K5AuO2Se (space group P4/mmm, no. 123)
functional: r²SCAN+rVV10 shifted to the HSE06 gap
refractive index extrapolated to infinite wavelength: 1.77
ε∞: 3.13
refractive index n (λ = 589 nm): 1.83
Δn (long-wavelength limit): 0.110
optical birefringence at 589 nm: 0.141
direct absorption edge (α = 1 μm⁻¹): 3.12 eV